Computed values

Within r2SCAN+U, a neutral boron-site vacancy in Sr6YMn(BO3)6 (space group P-1, No. 2) (site 2i at 0.38 0.3 0.04, B-rich) is found to have a ΔM_net of -1 μ_B.
A dilute Rh solute in W7Mo (space group Im-3m) was studied in r2SCAN (remark: it replaces Mo; with a chemical potential of -0.02 eV for the replaced atom), where its solution energy E_sol (elemental solute reference) equals 0.93 eV.
The (10-14) surface of CsMgH3 (space group R-3m) (ending in half a plane of Mg2H2 over 2 H, from the bulk band edges) was studied in HSE06, where its ionisation energy equals 5.4 eV.
Within r2SCAN+rVV10, Ba4NiPd (space group C2/c, No. 15) is found to have a magnetic moment at the Ni site of 0.07 μ_B.